Simulation summary

Q: What does DFT-PBE give for tetragonal NbO4Y in I-4m2 (uniaxial strain ε = +2% along [110]) (remark: doubtful)?
A: The hole conductivity effective mass (directional harmonic mean) is 2.790 mₑ.